{"compound": "V_Ga near the interface of Al2O3 on Ga-terminated GaAs(001)", "system": "3.2 Å into the GaAs from interface 1, the upper cation-terminated (001) face of GaAs against Al2O3, at a site bonded to 4 As", "method": "TASK", "remark": "one site in one model; shallow levels aren't counted; includes a wider rearrangement of the stack; the defect moves or rebonds away from this site", "stable charge state q at E_F = E_V (GaAs) [e]": 3, "stable charge state for the Fermi level at the GaAs conduction band minimum [e]": -3}